| Compound | Symmetry | Case | Functional | Remark | Result |
|---|---|---|---|---|---|
| Y8Cu3Au3Zn2 intermetallic | No. 139 | - | HISS | doubtful: it includes the strain energy of another functional's geometry | E_mix (ref. Y4Au3Zn and Y4Cu3Zn, both P4/mmm) -10.60 meV atom⁻¹ |
| MoSe2Te2W | - | neutral missing tellurium atom in a sheet, periodic cell with 36 atoms | TM | doubtful | E_vac − E_CBM 4.1 eV |
| tantalum niobium indium selenide (Ta2NbIn2Se6) | No. 155 | - | MACE-MPA-0 (machine-learned potential) | - | K0 42 GPa |
| BaFeIO6 | No. 149 | - | r2SCAN+rVV10 | not the ground state | E_f -1.6 eV per atom |
| ClI4Rb5 | No. 71 | - | rMS-RPBEl | - | hole eff. mass (directional harmonic avg.) 1.651 m_0 |
| hafnium ruthenium silicide (HfRuSi) | No. 62 | - | r²SCAN | - | mean atomic volume 16 Å³ per atom |
| Cr4SbSe8 | No. 166 | - | r²SCAN | - | near-Fermi-level density of states (DOS, window half-width ≈ 0.4 eV) 0.348 states/eV per atom; near-EF spin polarization 76.38 %; largest on-site spin moment 3.262 μ_B |
| yttrium scandium indium nitride (YScIn2N4) | No. 11 | substitutional zirconium on the yttrium site, 1/4 substitution | r²SCAN | - | unit cell dimension a 5.696 Å; cell length b 3.306 Å; unit cell dimension c 10.95 Å; ⟨d⟩ from the doped site to its 6 NNs 2.293 Å; relative change in mean atomic volume -0.898 % |
| RuRhPtAl3 | Amm2 | neutral Al vacancy (next to 6 Al, 2 Pt, 2 Rh and 4 Ru), 24-atom cell | GGA-PBEsol | - | near-Fermi-level density of states (DOS, window half-width ≈ 0.4 eV) 0.276 states/eV per atom |
| Mg8SiSn3 (111) surface | No. 221 | 11.5 Å thick | GGA-PBEsol | - | E_vac − E_CBM 3.2 eV |
| uranium cobalt phosphide (UCoP2) | No. 129 | - | SCAN+rVV10 | - | magnetization M 0.6 μB per atom |
| CaZn2Al2 | I4/mmm | (100) surface, 6.1 Å film | HISS | doubtful: it includes the strain energy of another functional's geometry | surface energy σ 1.2 J m-2 |
| Pd3Tl2S2 | R-3m | - | r²SCAN | - | unit cell dimension a 5.882 Å; unit cell dimension c 14.18 Å |
| Hf2RhAl3 intermetallic | No. 166 | neutral rhodium antisite on the hafnium site, periodic cell with 24 atoms | r2SCAN+SOC | - | near-Fermi-level density of states (DOS, window half-width ≈ 0.4 eV) 0.591 states/eV per atom |
| CoAl3 intermetallic | No. 164 | (11-20) slab, 8.4 Å thick | GGA-PBEsol | - | workfunction 4.1 eV |
| MnIn intermetallic | No. 123 | - | r²SCAN | doubtful | elastic constant C44 36.32 GPa; polycrystalline Poisson's ratio ν (Hill average) 0.209; polycrystalline longitudinal sound velocity 3.558 km s⁻¹; transverse sound velocity vt of the polycrystalline aggregate 2.158 km s⁻¹; Debye temperature (elastic) 268.1 K |